Simulation summary

crystal  symmetry  method  result
Sc6InGa5  Immm  r²SCAN  elastic constant (C11) 152 GPa; elastic constant (C12) 76.1 GPa; elastic constant (C13) 15.0 GPa; elastic constant (C22) 91.2 GPa; elastic constant (C23) 74.7 GPa; elastic constant (C33) 154 GPa
SrSiP2  I-42d  r²SCAN  elastic constant (C11) 144 GPa; elastic constant (C12) 53.6 GPa; elastic constant (C13) 38.0 GPa; elastic constant (C33) 58.2 GPa; elastic constant (C44) 29.9 GPa; elastic constant (C66) 23.2 GPa
La3AsO3  C2/m  r²SCAN  elastic constant (C46) 2.3 GPa
monoclinic zinc tungsten oxide  -  r²SCAN  elastic constant (C11) 243 GPa; elastic constant (C12) 111 GPa; elastic constant (C13) 125 GPa; elastic constant (C22) 215 GPa; elastic constant (C23) 120 GPa; elastic constant (C33) 301 GPa
LaY2Pd4Ga2  C2/m  r²SCAN  elastic constant (C11) 119 GPa; elastic constant (C12) 78.9 GPa; elastic constant (C13) 76.1 GPa; elastic constant (C22) 154 GPa; elastic constant (C23) 84.4 GPa; elastic constant (C33) 124 GPa
Nb5Mo4Zn  P4/mmm  r²SCAN  elastic constant (C11) 349 GPa; elastic constant (C12) 149 GPa; elastic constant (C13) 137 GPa; elastic constant (C33) 326 GPa; elastic constant (C44) 59.5 GPa; elastic constant (C66) 65.2 GPa
PdRh3Te8  C2/m  r²SCAN+rVV10  elastic constant (C44) 27.8 GPa; elastic constant (C55) 24.9 GPa; elastic constant (C66) 23.4 GPa; elastic constant (C15) -1.3 GPa; elastic constant (C25) 8.3 GPa; elastic constant (C35) -12.4 GPa
MgNiAl  Imma  r²SCAN  elastic constant (C44) 78.0 GPa; elastic constant (C55) 75.8 GPa; elastic constant (C66) 59.0 GPa
Pd6Cu5Ge  Cmmm  r²SCAN  elastic constant (C11) 282 GPa; elastic constant (C12) 83.4 GPa; elastic constant (C13) 158 GPa; elastic constant (C22) 276 GPa; elastic constant (C23) 160 GPa; elastic constant (C33) 205 GPa
AgMgRuF6  P-31c  r²SCAN  elastic constant (C11) 99.9 GPa; elastic constant (C12) 59.5 GPa; elastic constant (C13) 44.5 GPa; elastic constant (C33) 53.3 GPa; elastic constant (C44) 16.5 GPa; elastic constant (C15) 3.9 GPa
MgZnIn  F-43m  r²SCAN  elastic constant (C11) 89.1 GPa; elastic constant (C12) 36.2 GPa; elastic constant (C44) 33.7 GPa
BiCuF6  R-3  r²SCAN  elastic constant (C15) -13.0 GPa
Ba2Ta5O9  P4/mmm  r²SCAN  elastic constant (C11) 451 GPa; elastic constant (C12) 101 GPa; elastic constant (C13) 109 GPa; elastic constant (C33) 340 GPa; elastic constant (C44) 107 GPa; elastic constant (C66) 121 GPa
CsMn2V2O7Cl  Pma2  r²SCAN+U  elastic constant (C11) 105 GPa; elastic constant (C12) 28.6 GPa; elastic constant (C13) 30.0 GPa; elastic constant (C22) 65.3 GPa; elastic constant (C23) 23.5 GPa; elastic constant (C33) 68.4 GPa
C20H20I3N4O2Re  P-1  r²SCAN+rVV10  elastic constant (C24) 3.1 GPa; elastic constant (C25) -0.6 GPa; elastic constant (C26) -1.6 GPa; elastic constant (C34) -5.9 GPa; elastic constant (C35) 1.9 GPa; elastic constant (C36) 0.1 GPa
KLiMn2Si4O12  C2/m  r²SCAN+U  elastic constant (C46) -1.0 GPa
ScTiCu4Zn2  P4/mmm  r²SCAN  elastic constant (C11) 226 GPa; elastic constant (C12) 45.3 GPa; elastic constant (C13) 107 GPa; elastic constant (C33) 168 GPa; elastic constant (C44) 74.2 GPa; elastic constant (C66) 19.3 GPa
Ag2GaSe2S  Cc  r²SCAN  elastic constant (C44) 8.0 GPa; elastic constant (C55) 12.0 GPa; elastic constant (C66) 14.7 GPa; elastic constant (C15) 5.8 GPa; elastic constant (C25) -4.7 GPa; elastic constant (C35) -1.9 GPa
La2YScS4  P2/m  r²SCAN  elastic constant (C44) 72.7 GPa; elastic constant (C55) 72.7 GPa; elastic constant (C66) 52.4 GPa; elastic constant (C15) -30.5 GPa; elastic constant (C25) 30.5 GPa; elastic constant (C35) -0.4 GPa
CoAu2Sn4  C2/m  r²SCAN  elastic constant (C44) 49.9 GPa; elastic constant (C55) 37.7 GPa; elastic constant (C66) 34.0 GPa; elastic constant (C15) -13.7 GPa; elastic constant (C25) 13.6 GPa; elastic constant (C35) 15.1 GPa
Pb9(ClO4)2F16  R-3  r²SCAN+rVV10  elastic constant (C15) -3.4 GPa
C7H9AgF4O4S2  P-1  r²SCAN+rVV10  elastic constant (C44) 5.0 GPa; elastic constant (C55) 12.0 GPa; elastic constant (C66) 5.3 GPa; elastic constant (C14) -1.1 GPa; elastic constant (C15) 5.3 GPa; elastic constant (C16) -1.5 GPa
Ba6IrO  P-31m  r²SCAN+rVV10  elastic constant (C11) 21.2 GPa; elastic constant (C12) 5.4 GPa; elastic constant (C13) 5.8 GPa; elastic constant (C33) 43.1 GPa; elastic constant (C44) 1.5 GPa; elastic constant (C15) 2.3 GPa
ScZr4Ru  C2/m  r²SCAN  elastic constant (C44) 51.8 GPa; elastic constant (C55) 46.4 GPa; elastic constant (C66) 44.5 GPa; elastic constant (C15) 6.6 GPa; elastic constant (C25) -1.7 GPa; elastic constant (C35) -8.7 GPa
Sr2Ga  C2/m  r²SCAN+rVV10  elastic constant (C11) 33.3 GPa; elastic constant (C12) 10.6 GPa; elastic constant (C13) 11.0 GPa; elastic constant (C22) 45.9 GPa; elastic constant (C23) 13.5 GPa; elastic constant (C33) 32.6 GPa
Ca2InSi  P21/m  r²SCAN  elastic constant (C44) 38.6 GPa; elastic constant (C55) 22.5 GPa; elastic constant (C66) 36.7 GPa; elastic constant (C15) -7.7 GPa; elastic constant (C25) 0.3 GPa; elastic constant (C35) 3.2 GPa
Ca4InSnN2  Amm2  r²SCAN  elastic constant (C11) 120 GPa; elastic constant (C12) 24.2 GPa; elastic constant (C13) 34.4 GPa; elastic constant (C22) 119 GPa; elastic constant (C23) 21.4 GPa; elastic constant (C33) 81.2 GPa
Fe2Ni8Ir  C2/m  r²SCAN  elastic constant (C46) 3.1 GPa
Ag6AuZn2  C2/m  r²SCAN  elastic constant (C11) 135 GPa; elastic constant (C12) 93.3 GPa; elastic constant (C13) 85.1 GPa; elastic constant (C22) 148 GPa; elastic constant (C23) 97.7 GPa; elastic constant (C33) 126 GPa
Tl3SbS4  P-1  r²SCAN+rVV10  elastic constant (C11) 45.6 GPa; elastic constant (C12) 15.4 GPa; elastic constant (C13) 12.2 GPa; elastic constant (C22) 41.7 GPa; elastic constant (C23) 13.6 GPa; elastic constant (C33) 37.2 GPa
In2GaVO6  R3  r²SCAN+U  elastic constant (C11) 317 GPa; elastic constant (C12) 192 GPa; elastic constant (C13) 121 GPa; elastic constant (C33) 252 GPa; elastic constant (C44) 63.1 GPa; elastic constant (C14) 16.1 GPa
Cu3GaV4O14  P1  r²SCAN+U  elastic constant (C44) 43.4 GPa; elastic constant (C55) 44.0 GPa; elastic constant (C66) 32.9 GPa; elastic constant (C14) -3.0 GPa; elastic constant (C15) -7.1 GPa; elastic constant (C16) -28.7 GPa